Calculated properties

| formula | system | method | remark | result |
|---|---|---|---|---|
| reaction Al(CH3CH(CH2)CH3)(Cp)* → Al(Cp)* + CH3CH(CH2)CH3* on Al-terminated Al3Ti(110) | - | r2SCAN+rVV10//rev-vdW-DF2 | this method puts whole depositions too far uphill | ΔE_r (each adsorbed species calculated separately) 0.00 eV |
| a-SiO2 with an OH site density of 4.1 sites/nm² | reaction Ru(PhEt)(Et-chd) → Ru(PhEt)* + Et-chd (Ru(PhEt)(Et-chd) = (1-ethyl-1,4-cyclohexadiene)(ethylbenzene)ruthenium) at a full inhibitor layer of acetic acid (bound by AcOH + OH* → C2H3O2* + H2O; 3.4 per nm²), 1.45 nm² supercell | rev-vdW-DF2//r2SCAN+rVV10 | not checked against measurements; from a constrained structure, not a true saddle; one patch of a glass that a learned potential made; the constraint may raise the top; the slab has a lower form; the true top may be higher | TS energy relative to separated reactants 2.58 eV; E_TS − E_IS, with the adsorbed state as initial state (IS) 3.29 eV; ΔE_TS, inhibited minus uninhibited surface, each at its best site 2.17 eV |
| the reaction 3 Rh(Me-amd)(CO)2(g) + 4 SiH4(g) → Rh3Si4(s) + 3 CH3NCCH2(g) + 3 HCN(g) + 6 CO(g) + 25/2 H2(g) | Me-amd: N,N'-dimethylacetamidinate | RPBE//rev-vdW-DF2 | this method missed its lab check, putting depositions too far uphill | reaction energy without zero-point or thermal corrections 7.75 eV; reaction Gibbs energy at 200 °C with all gaseous species at partial pressures of 1 bar -5.16 eV; reaction Gibbs energy at 300 °C with all gaseous species at partial pressures of 1 bar -7.43 eV; reaction Gibbs energy at 400 °C with all gaseous species at partial pressures of 1 bar -9.74 eV |
| gas-phase reaction BH3(OH2) → BH3 + H2O | - | ωB97M(2)//PBE0-D3(BJ) | this method missed its lab check | BDE_298 50.3 kJ/mol |